Computed values

| Compound | Space group | Case | Method | Result | experimental value |
|---|---|---|---|---|---|
| NaLa2Rh3PdGe3 | P-4m2 | (001) surface | DFT (r2SCAN) | energy of hydrogen adsorption with the regularized-restored SCAN (r²SCAN) functional -0.66 eV; energy of sulfur adsorption with the regularized-restored SCAN (r²SCAN) functional -2.344 eV; hydrogen adsorption energy minus sulfur adsorption energy with the r2SCAN meta-GGA functional 1.68 eV | - |
| InSiTe3 | P-31m | (0001) surface | DFT (r2SCAN) | surface energy σ 0.04 J m-2 | - |
| NaOCN | R3m | - | r²SCAN+rVV10 | theoretical density 1.99 g/cc; signed distance to the hull of all other phases (positive above) 97 meV atom⁻¹; cohesion energy 5.18 eV atom⁻¹ | density = 1.937 g/cm³ (F5_1 type) |
| CoB | Pnma | - | r²SCAN+rVV10 | computed energy gap 0.00 eV | band gap = 0 eV (a metal, no gap) |
| A15 Nb3Sn (111) surface | - | - | r²SCAN+rVV10 | electron work function 4.01 eV | - |
| CdZn(CO3)2 | R-3 | - | DFT (r2SCAN) | formation energy from the elements -1.54 eV atom⁻¹ | - |
| CsBiO2 | C2/c | - | DFT (r2SCAN) | lowest formation energy of an A_B + B_A antisite defect pair 1.91 eV | - |
| Fe13Zn3 | Amm2 | - | DFT (r2SCAN) | shear modulus of elasticity 53 GPa; Young's modulus (Y) 143 GPa | - |